According to revPBE, the (0001) C40 niobium disilicide surface (17.5 Å film) has an electronic density of states near the Fermi level (within about 0.2 eV) of 0.602 states/eV per atom.
At the DFT (LDA) level, MoPt2-type Ni2V shows an electronic density of states near the Fermi level (within about 0.2 eV) of 0.813 states/eV per atom and an average band velocity magnitude at E_F of 3.672 10⁵ m/s.
At the DFT-PBEsol level, the (11-20) surface plane of TaP (tantalum phosphide) (P-6m2) (11.5 Å film) shows an electronic density of states near the Fermi level (within about 0.2 eV) of 0.438 states/eV per atom.
At the DFT-PBEsol level, the (110) In3K surface (Fm-3m) (5.4 Å film) (remark: doubtful) shows an electronic density of states near the Fermi level (within about 0.2 eV) of 0.452 states/eV per atom.
At the DFT-PBEsol level, B2FeNi (P21/m) shows an electronic density of states near the Fermi level (within about 0.2 eV) of 0.400 states/eV per atom.
At the DFT-r2SCAN level, the (010) AuCa3 surface (Pnma) (4.9 Å film) (remark: doubtful) shows an electronic density of states near the Fermi level (within about 0.2 eV) of 0.768 states/eV per atom.
At the AM05 level, the (11-20) AsBa2CSc surface (P-6m2) (6.3 Å film) shows an electronic density of states near the Fermi level (within about 0.2 eV) of 0.710 states/eV per atom.
At the DFT-PBEsol level, BiSb3 (R3m) (remark: doubtful) shows an electronic density of states near the Fermi level (within about 0.2 eV) of 0.061 states/eV per atom.
According to DFT-PBEsol, the (11-20) AgAl surface (P-6m2) (5.8 Å film) has an electronic density of states near the Fermi level (within about 0.2 eV) of 0.332 states/eV per atom.
At the optB88-vdW level, the (100) C54 titanium digermanide surface (Fddd) (5.0 Å film) shows an electronic density of states near the Fermi level (within about 0.2 eV) of 0.725 states/eV per atom.
According to DFT-PBEsol, the (11-20) Al4Ti surface (R-3m) (5.9 Å film) (remark: doubtful) has an electronic density of states near the Fermi level (within about 0.2 eV) of 0.720 states/eV per atom.
At the DFT-r2SCAN level, a (001) slab of CuTi (about 12 Å thick, with W for the outermost Ti) shows an electronic density of states near the Fermi level (within about 0.2 eV) of 0.824 states/eV per atom.
According to revPBE, the (0001) hcp technetium surface (4.4 Å film) has an electronic density of states near the Fermi level (within about 0.2 eV) of 1.109 states/eV per atom.
At the DFT (LDA) level, a (111) slab of Co (cobalt) (about 8 Å thick, with Rh for the outermost Co) shows an electronic density of states near the Fermi level (within about 0.2 eV) of 1.661 states/eV per atom, a near-E_F spin polarization of -25.77 % and a maximum site-projected spin moment of 1.769 Bohr magnetons.
At the DFT (LDA) level, the (11-20) surface plane of NbP (niobium phosphide) (P-6m2) (6.7 Å film) shows an electronic density of states near the Fermi level (within about 0.2 eV) of 0.684 states/eV per atom.
According to PBE+D3(BJ), the (100) AlCu2IN2 surface (I-4m2) (7.6 Å film) has an electronic density of states near the Fermi level (within about 0.2 eV) of 0.648 states/eV per atom.